At the transition-state theory on rev-vdW-DF2//r2SCAN+rVV10 level, the reaction C2H2N3* + H2O → triazole + OH* at a full inhibitor layer of 1,2,4-triazole (bound by triazole + NH2* → C2H2N3* + NH3; 3.4 per nm²) on amorphous Si3N4, surface groups: 4.3 NH2/nm² + 4.3 NH/nm² (cell footprint 1.16 nm², gas pressure set to 10 Pa) (remark: r2SCAN+rVV10 missed its lab check on layers' densities and losses; a higher saddle may lie on the way; a lower path may exist; its edge-sharing tetrahedra may be unusually reactive; one patch of a glass that a learned potential made; the loss may only thin the layer; the slab has a lower form) shows a log10(r_net / s⁻¹) per site at 150 °C, competing reactions neglected of -18.3, a log10(r_net / s⁻¹) per site at 250 °C, competing reactions neglected of -14.8, a log10(r_net / s⁻¹) per site at 350 °C, competing reactions neglected of -12.4 and a log10(r_net / s⁻¹) per site at 450 °C, competing reactions neglected of -10.7.
At the transition-state theory on rev-vdW-DF2//r2SCAN+rVV10 level, the reaction Si(OH)(OtBu)3 → Si(OtBu)3* + OH* (Si(OH)(OtBu)3 = tris(tert-butoxy)(hydroxy)silane) at a full inhibitor layer of (dimethylamino)trimethylsilane (bound by SiMe3(NMe2) → SiC5H14N* + ½ H2; 2.0 per nm²) on bare tungsten(110) (cell footprint 1.48 nm², gas pressure set to 10 Pa) (remark: not checked against measurements; a product has no bond to the surface, and might desorb; an unconfirmed saddle; its electronic state is in doubt; other bonds change too; with estimated vibrations) shows a log10(r_net / s⁻¹) per site at 150 °C, competing reactions neglected of -33.3, a log10(r_net / s⁻¹) per site at 250 °C, competing reactions neglected of -27.8 and a log10(r_net / s⁻¹) per site at 350 °C, competing reactions neglected of -24.0.
At the transition-state theory on optB88-vdW//r2SCAN+rVV10 level, the reaction MoO2Cl2 → MoO2Cl2* (between the inhibitors) at a full inhibitor layer of 3-hexyne (bound by hexyne + H* → C6H11*; 2.8 per nm²), less one molecule per cell, on wurtzite CoO(0001) with 5.7 bridging OH per nm² (a model of cobalt's native oxide) (1.40 nm² cell, gas at 10 Pa) (remark: not checked against measurements; a lower path may exist; a surface atom is drawn up, over an unknown barrier; from a constrained structure, not a true saddle; the reference layer relaxed to a lower form; the top may be a constrained point on the way into the layer; this method nearly closes the oxide's gap; with estimated vibrations) shows a log10(r_net / s⁻¹) per site at 250 °C, competing reactions neglected of -5.6, a log10(r_net / s⁻¹) per site at 400 °C, competing reactions neglected of -1.4 and a log10(r_net / s⁻¹) per site at 550 °C, competing reactions neglected of -1.0.
According to transition-state theory on rev-vdW-DF2//r2SCAN+rVV10, the reaction HfCl4 → HfCl3* + Cl* at a full inhibitor layer of hexafluoroacetylacetone (enol) (bound by Hhfac → C5HO2F6* + ½ H2; 2.7 per nm²) on bare copper(111) (cell footprint 1.48 nm², gas pressure set to 10 Pa) (remark: not checked against measurements; from a constrained structure, not a true saddle; the inhibitors move aside, over an unknown barrier; the top may be a constrained point on the way into the layer; with estimated vibrations) has a log10(r_net / s⁻¹) per site at 150 °C, competing reactions neglected of -8.9, a log10(r_net / s⁻¹) per site at 250 °C, competing reactions neglected of -7.1 and a log10(r_net / s⁻¹) per site at 350 °C, competing reactions neglected of -5.8.
According to transition-state theory on optB88-vdW//r2SCAN+rVV10, the reaction O-[C3H9Si]* + HfCp(OMe)3 → O-Hf(C5H5)(OMe)2* + [C3H9Si]OMe (HfCp(OMe)3 = (cyclopentadienyl)trimethoxohafnium) at a full inhibitor layer of (dimethylamino)trimethylsilane (bound by SiMe3(NMe2) + H* → SiC3H9* + C2H7N; 2.5 per nm²), less one molecule per cell, on amorphous HfO2 with 6.7×10¹⁴ OH/cm² (cell footprint 1.19 nm², gas pressure set to 10 Pa) (remark: not checked against measurements; from a constrained structure, not a true saddle; one patch of a glass that a learned potential made; with estimated vibrations) has a log10(r_net / s⁻¹) per site at 150 °C, competing reactions neglected of -2.8, a log10(r_net / s⁻¹) per site at 250 °C, competing reactions neglected of -3.2 and a log10(r_net / s⁻¹) per site at 350 °C, competing reactions neglected of -3.7.
At the transition-state theory on rev-vdW-DF2//r2SCAN+rVV10 level, the reaction Hf(NMe2)4 → HfC6H18N3* + C2H6N* (Hf(NMe2)4 = tetrakis(dimethylamido)hafnium) at a full inhibitor layer of butanethiol (bound by BuSH → C4H9S* + ½ H2; 5.0 per nm²) on Mo(110), with half a layer of O in threefold hollows (2×1) (1.82 nm² cell, gas at 10 Pa) (remark: not checked against measurements; from a constrained structure, not a true saddle; the final products' energy is unknown; the inhibitors move aside, over an unknown barrier; with estimated vibrations) shows a log10(r_net / s⁻¹) per site at 150 °C, competing reactions neglected of -78.1, a log10(r_net / s⁻¹) per site at 250 °C, competing reactions neglected of -64.6 and a log10(r_net / s⁻¹) per site at 350 °C, competing reactions neglected of -55.4.
At the transition-state theory on optB88-vdW//r2SCAN+rVV10 level, the reaction O-[C4H12NSi]* + WCl5 → O-WCl4* + [C4H12NSi]Cl at a full inhibitor layer of bis(dimethylamino)dimethylsilane (bound by SiMe2(NMe2)2 + H* → SiC4H12N* + C2H7N; 1.8 per nm²) on amorphous Al2O3 with 7.2×10¹⁴ OH/cm² (cell footprint 1.11 nm², gas pressure set to 10 Pa) (remark: not checked against measurements; from a constrained structure, not a true saddle; one patch of a glass that a learned potential made; the slab has a lower form; the true top may be higher; with estimated vibrations) shows a log10(r_net / s⁻¹) per site at 250 °C, competing reactions neglected of 3.7, a log10(r_net / s⁻¹) per site at 400 °C, competing reactions neglected of 2.6 and a log10(r_net / s⁻¹) per site at 550 °C, competing reactions neglected of 1.9.
At the transition-state theory on optB88-vdW//r2SCAN+rVV10 level, the reaction [C6H5O3P]H* + Ru(EtCp)2 → [C6H5O3P]Ru(EtCp)* + EtCpH (Ru(EtCp)2 = bis(ethylcyclopentadienyl)ruthenium) at a full inhibitor layer of phenylphosphonic acid (bound by PhPO3H2 → PC6H6O3* + ½ H2; 1.9 per nm²) on bare Ru(0001) (1.57 nm² cell, gas at 10 Pa) (remark: not checked against measurements; from a constrained structure, not a true saddle; the product can fall back, so it assumes a further step that takes 1 s; with estimated vibrations) shows a log10(r_net / s⁻¹) per site at 150 °C, competing reactions neglected of -3.3, a log10(r_net / s⁻¹) per site at 250 °C, competing reactions neglected of -5.3 and a log10(r_net / s⁻¹) per site at 350 °C, competing reactions neglected of -5.2.
At the transition-state theory on HSE06-D3(BJ)//r2SCAN+rVV10 level, the reaction C7H5O2* + H* → PhCOOH at a full inhibitor layer of benzoic acid (bound by PhCOOH + OH* → C7H5O2* + H2O; 3.4 per nm²) on amorphous SiO2 with 4.1 OH per nm² (1.45 nm² cell) (remark: r2SCAN+rVV10 missed its lab check on layers' densities and losses; an unconfirmed saddle; one patch of a glass that a learned potential made; the loss may only thin the layer; the slab has a lower form; with estimated vibrations) shows a log10(r_net / s⁻¹) per site at 150 °C, competing reactions neglected of -2.2, a log10(r_net / s⁻¹) per site at 250 °C, competing reactions neglected of 1.8, a log10(r_net / s⁻¹) per site at 350 °C, competing reactions neglected of 4.4 and a log10(r_net / s⁻¹) per site at 450 °C, competing reactions neglected of 6.1.
According to transition-state theory on r2SCAN+rVV10, the reaction Ru(CO)3(tmm·H)* + H2 → RuH(CO)3* + tmm·H2 on Si(100)-(2×1), with one H on each dimer atom, carrying the product of Si-H* + Ru(tmm)(CO)3 → Si-Ru(CO)3(tmm·H)* (1.18 nm² cell, gas at 10 Pa) (remark: not checked against measurements; the precursor's own reaction is doubtful) has a log10(r_net / s⁻¹) per site at 150 °C, competing reactions neglected of -11.0, a log10(r_net / s⁻¹) per site at 250 °C, competing reactions neglected of -8.2, a log10(r_net / s⁻¹) per site at 350 °C, competing reactions neglected of -6.3 and a log10(r_net / s⁻¹) per site at 450 °C, competing reactions neglected of -5.0.
At the transition-state theory on optB88-vdW//r2SCAN+rVV10 level, the reaction C4H10O3P* + H* → C4H10 + HO3P* at a full inhibitor layer of butylphosphonic acid (bound by BuPO3H2 + OH* → PC4H10O3* + H2O; 1.4 per nm²) on amorphous WO3 surface bearing 4.1 OH groups per square nanometer, a model of the native oxide on W metal (supercell area of 1.46 nm²) (remark: r2SCAN+rVV10 missed its lab check on layers' densities and losses; a lower path may exist; one patch of a glass that a learned potential made; other bonds change too; with estimated vibrations) shows a log10(r_net / s⁻¹) per site at 150 °C, competing reactions neglected of -19.0, a log10(r_net / s⁻¹) per site at 250 °C, competing reactions neglected of -12.9, a log10(r_net / s⁻¹) per site at 350 °C, competing reactions neglected of -8.7 and a log10(r_net / s⁻¹) per site at 450 °C, competing reactions neglected of -5.7.
According to transition-state theory on rev-vdW-DF2//r2SCAN+rVV10, the reaction N-H* + Ru(dmbd)(CO)3 → N-Ru(CO)3(dmbd·H)* (Ru(dmbd)(CO)3 = tricarbonyl(2,3-dimethylbutadiene)ruthenium) on TiN(111), with a full layer of NH in the places of the next N (0.93 nm² cell, gas at 10 Pa) (remark: this method missed its lab check on sticking probabilities; a structure isn't fully relaxed; crowded by its periodic images; the path was followed in a higher electronic state; the product can fall back, so it assumes a further step that takes 1 s; with estimated vibrations) has a log10(r_net / s⁻¹) per site at 150 °C, competing reactions neglected of -22.5, a log10(r_net / s⁻¹) per site at 250 °C, competing reactions neglected of -20.7, a log10(r_net / s⁻¹) per site at 350 °C, competing reactions neglected of -19.4 and a log10(r_net / s⁻¹) per site at 450 °C, competing reactions neglected of -18.5.